Q: What does HSE06 give for a (101)-oriented film of BaCaAsF (about 8 Å thick (on the ordered crystal's own axes), with Zn for the outermost Ca)?
A: The computed direct band gap is 1.846 eV.

Q: What does PBEsol give for the Fe6Co(11-20) surface (R-3) (15.7 Å film)?
A: The mean nearest-neighbor separation is 2.390 angstrom, the film thickness t from the outermost nuclear positions is 14.74 angstrom and the min. internuclear distance is 2.305 angstrom.

Q: What does PBEsol give for Cs2TaBr6 (P-3m1)?
A: The formation enthalpy is -1.48 eV/atom.

Q: What does r²SCAN+D3(BJ) give for a neutral Cd monovacancy (site 2 of 2) in MgCd2Zn4O7 (Cm) (42-atom cell)?
A: The net spin magnetization integrated over the cell is 2 μB and the largest single-site spin moment (m_max) is 0.104 μB.